Within ωB97M-V//ωB97X-D3(BJ), gaseous SiMe (name: methylsilicon) (remark: not checked against measurements) is found to have a VIE of 6.89 eV, an AIE of 6.79 eV, a vertical electron affinity EA_v of 0.63 eV and an anion VDE of 0.76 eV. the gas-phase reaction CH3C(O)OH + SiH(NH2)3 → H2 + Si(NH2)3(OC(O)(CH3)) (second reactant: a molecular model of a hydride on nitride; surface modeled: silicon nitride) was studied in CCSD(T)//ωB97X-D3(BJ) (remark: not checked against measurements), where its reaction enthalpy ΔHr (298 K) equals -109.8 kJ/mol. Within hybrid DFT (HSE06), interstitial Pt in quartz (SiO2) (#154) (total magnetic moment 0 μB for q = 0 and 1 μB for q = -1) (remark: one charge is never the lowest (negative U); such values missed their lab check) is found to have a Franck–Condon energy EFC in final charge state 0, from the ground-state geometry of initial charge state -1 of 2.04 eV. Within rev-vdW-DF2, transfer of one H atom from adsorbed cyclo[CH(SiH)CHCHCHCH] to the surface, giving cyclo[CH(Si)CHCHCHCH]*, on the silicon-terminated (110) facet of Mo3Si (remark: this method missed its lab check; the top lies below the separated reactants or products) is found to have an activation barrier relative to the adsorbed reactant of 0.18 eV. Within PBE0-D3(BJ)/SMD//B3LYP-D4, the Ge-H cleavage reaction between the HF2⁻ anion and SiGe in aqueous media (cluster model: Ge(SiH3)3-H) (3 additional explicit water molecules, 1 M etchant, direct pathway without adduct formation) (remark: this method missed its lab check; ωB97M-V's barriers for Ge and SiGe are far above those from measured etch rates) is found to have an overall free-energy barrier ΔG‡ (25 °C, largest climb from the reactants or any earlier minimum) of 141.8 kJ/mol and a log₁₀(k_TST/s⁻¹) per bond (25 °C, [etchant] = 1 M) of -12.0. SiBrI3 adsorbed on Si-terminated tetragonal WSi2(112) was studied in detailed balance with unit sticking on rev-vdW-DF2 (remark: this method missed its lab check on binding energies; an adsorbate has partly split; some starts fell apart, so it may be short-lived), where its log10 of the desorption rate constant in s⁻¹ at 200 °C equals -5.5, its log10 of the desorption rate constant in s⁻¹ at 300 °C equals -1.7 and its log10 of the desorption rate constant in s⁻¹ at 400 °C equals 0.9. Within RPBE on rescaled r2SCAN geometries, interstitial Cl in cubic TiN (#225) (preferred site, Cl from HCl with H2 evolution) (remark: not checked against measurements; the small cell strains the interstitial, raising its energy) is found to have an E_sol (no ZPE) of 9.11 eV and an E_sol incl. r2SCAN ZPE of 9.13 eV. Within PBEsol ΔSCF on r2SCAN+rVV10 geometries, an O atom (in C5H7O2; bonded to C, and to Zr of the surface; one of 2 alike) of reacted acetylacetone (enol) (split into C5H7O2 (on Zr) and H (on O)) on clean m-ZrO2(-111) (adsorbed at an areal density of 0.75/nm²) (remark: its lab check passed, but had no case like this; other products may be lower) is found to have a BE(O 1s) relative to E_vac of the surface prior to adsorption (single-line experimental calibration) of 536.66 eV and an O 1s relative binding energy (substrate line set to zero) of 1.32 eV.